Calculated properties

We ran rev-vdW-DF2 on the band of the bend of OH bonded to Si (mixed with the Si-O stretch of OH bonded to Si; one mode per cell) at the reacting site after the step O-HfBr3* + H2S → O-HfBr2(SH)* + HBr (earlier: HfBr4 binds at O-H and loses Br as HBr) on Q³ α-cristobalite SiO2(101) surface (4.9 SiOH nm⁻²) (1.6 nm² surface cell) (remark: such values missed their lab check in r2SCAN+rVV10; the product may have lower forms) and found that its band position (harmonic approximation) is 1001 cm⁻¹.